Calculated properties

crystal  space group  theory  result
BeICl  C2/m, No. 12  HSE06 hybrid DFT  calculated direct band gap 6.07 eV; calculated fundamental gap including spin–orbit effects 5.72 eV; calculated minimum direct band gap with spin-orbit coupling 5.84 eV
Tl3Sc2PuTe6 (thallium scandium plutonium telluride)  C2/m, No. 12  r²SCAN+rVV10  hole effective mass at 7° from the normal to the ab plane 0.30 m_e; mh* along b 0.59 m_e; hole effective mass at 7° from the a axis 0.73 m_e
Cs3RbAg2Sb2 (cesium rubidium silver antimonide)  Pm, No. 6  r²SCAN + spin-orbit coupling  SOC-induced valence-band spin splitting 16 meV; linear spin-splitting coefficient for holes 0.12 eV Å; SOC-induced conduction-band spin splitting 0.00 meV
PdZr3S6 (palladium zirconium sulfide)  R-3, No. 148  r2SCAN meta-GGA  electric field gradient Vzz at S 3.98 ×10²¹ V/m²; asymmetry parameter of the electric field gradient at S 0.37; size of the S NMR quadrupolar coupling CQ 6.67 MHz; highest-frequency S NQR line 3.41 MHz
6H-perovskite Ba3CeRu2O9  -  r2SCAN meta-GGA  calculated E_gap 0.21 eV
In  Cmce  r2SCAN meta-GGA  ε1 at 633 nm -10; ε2 at 633 nm 55
La-Co-Rh compound La8CoRh5  I-4, No. 82  r2SCAN meta-GGA  E_form -0.58 eV/atom
Ti-Au-Sn compound Ti10AuSn6  P-31m, No. 162  r2SCAN meta-GGA  Bader volume averaged over Ti sites 12.7 Å3; Bader volume averaged over Au sites 26.4 Å3; Bader volume averaged over Sn sites 28.2 Å3
Mo-Fe-Pt compound MoFe2Pt  I-4m2, No. 119  r2SCAN meta-GGA  average interband dielectric loss factor ε″ over the 800–2500 nm band 45
KBa3TaO6  R-3c  r2SCAN meta-GGA  volume 17.4 Å³ per atom
C12H9ClN4OS  P-1, No. 2  r²SCAN+rVV10  2p orbital population per N atom (occupied states) 3.4; occupied N 2p band center relative to the valence band maximum -5.10 eV; 3p orbital population per S atom (occupied states) 4.3; occupied S 3p band center relative to the valence band maximum -1.41 eV; 3p orbital population per Cl atom (occupied states) 5.1; occupied Cl 3p band center relative to the valence band maximum -3.94 eV
Sr2CuO2IBr  I4mm, No. 107  r²SCAN+U+rVV10  electric field gradient Vzz at Cu -10.3 ×10²¹ V/m²; asymmetry parameter of the electric field gradient at Cu 0.00; size of the Cu NMR quadrupolar coupling CQ 54.7 MHz; highest-frequency Cu NQR line 27.4 MHz; electric field gradient Vzz at O 10.8 ×10²¹ V/m²; asymmetry parameter of the electric field gradient at O 0.29